Crystal  Space group  Functional  Mean atomic volume [Å3/atom]
Fr2RbNbF6  Fm-3m  DFT (r2SCAN)  22